Calculated properties

| compound | symmetry | case | theory | remark | E_form [eV atom⁻¹] | observed |
|---|---|---|---|---|---|---|
| CuPdOSe | Cm | - | DFT-PBEsol | doubtful: it includes the strain energy of another functional's geometry | -0.12 | - |
| HfGeO4 | Pc | - | WC | doubtful: it includes the strain energy of another functional's geometry | -2.67 | - |
| NbTi3C4 | R-3m | - | MACE-MPA-0 (machine-learned potential) | - | -0.81 | - |
| CaZn2PAs | P3m1 | - | MACE-MPA-0 (machine-learned potential) | - | -0.68 | - |
| hexagonal GdH3O3 | - | - | MACE-MPA-0 (machine-learned potential) | - | -2.08 | - |
| NaLaSn2O6 | I-42m | - | DFT-r2SCAN | - | -2.37 | - |
| Mg3Se2Te | P-3m1 | - | PBE+D3(BJ) | - | -1.08 | - |
| NaCl-type CsBr | - | - | DFT-PBEsol | - | -1.91 | CsBr (Pm-3m): formation enthalpy = -400 kJ/mol (298 K) |
| Ti2PtPdSi4 | Pm | - | rVV10 | - | -0.38 | - |
| orthorhombic perovskite ZnGeO3 | - | - | DFT-PBEsol | - | -1.60 | - |
| MgHgTe2 | Fd-3m | - | DFT-r2SCAN | - | -0.44 | - |
| VPdNi | Imm2 | - | DFT-PBE | - | -0.23 | - |
| Ni6MnO8 | R-3m | - | DFT-PBE | doubtful | -0.75 | - |
| HfSi2N4 | P21/m | - | PET-OMAD-S (machine-learned potential) | - | -1.28 | - |
| ScInN2 | Pmm2 | - | PET-MAD-S 1.6 (machine-learned potential) | - | -1.06 | - |
| Ti4C3N | Pm-3m | - | DFT-PBEsol | - | -1.21 | - |
| Mg5Cd3S8 | P222 | - | PET-MAD-S 1.6 (machine-learned potential) | - | -1.36 | - |
| NaF2 | - | two-dimensional (2D) nanosheet | SevenNet-l3i5 (machine-learned potential) | - | -1.67 | - |
| TaNbSe2Te2 | P3m1 | - | PBE+D3(BJ) | - | -0.59 | - |
| Mn3NiN | P-4m2 | - | SevenNet-l3i5 (machine-learned potential) | doubtful | -0.20 | - |
| In3GaTe4 | I-42m | - | DFT-PBE | - | -0.29 | - |
| TiPdSi | F222 | - | revPBE | - | -0.42 | - |
| SnGeSb4Te8 | Cm | - | SevenNet-0 (machine-learned potential) | - | -0.09 | - |
| WP | P-6m2 | - | DFT-PBE | - | -0.39 | - |